According to WC, ordered W0.125Mo0.875N [P3m1, No. 156] (remark: doubtful: it includes the strain energy of another functional's geometry) has a formation energy from the elements of -0.58 eV/atom.
According to PBE+U, EuNdSi9 [Pmmn] has a lattice constant a of 3.804 Å, a length of lattice vector b of 9.050 Å and a cell parameter along the c axis of 12.43 Å.
At the PET-MAD-S 1.6 (machine-learned potential) level, ordered InSe0.125S0.5Te0.375 [Cmm2, No. 35] (uniaxial [001] strain of -1.5%) shows a volume per atom of 28.8 Å3/atom.
At the PBE+D3 level, In2GaAlO6 [R3] shows a volume per atom of 11.2 Å3/atom.